DFT results

According to r2SCAN+rVV10, the 180° domain wall on (21-30) in wurtzite SiC (an IDB* with a kink every 2½ cells, whose step moves those kinks, at -2% biaxial strain across the polar axis) has a mean bond distance around Si atoms in the domain interior of 1.862 Å, a mean bond distance around Si atoms at the domain wall of 1.851 Å and a Si mean bond length (moving domain wall, transition state) of 1.846 Å.
According to r2SCAN+rVV10, TiO2 (brookite, 4 Si in place of Ti per 8 f.u. cell) (one quasi-random cell, stress-free, space group P1) (remark: not checked against measurements; the brookite cell's phonons weren't tested) has an average Si–ligand bond length of 1.792 Å, an effective number of neighbours coordinating silicon of 5.9, an average Ti–ligand bond length of 1.929 Å and an effective number of neighbours coordinating titanium of 5.8.
At the r2SCAN+rVV10 level, a (001) superlattice of anatase TiO2 and SiO2 (1 and 1 cation planes in turn, stress-free, space group I-4m2) (remark: not checked against measurements) shows an average Si–ligand bond length of 1.789 Å, a minimum Si bond distance d_min of 1.742 Å, an effective number of neighbours coordinating silicon of 5.9, a maximum displacement d_max of Si from its ideal site of 0.00 Å, an average Ti–ligand bond length of 1.918 Å and a minimum Ti bond distance d_min of 1.885 Å.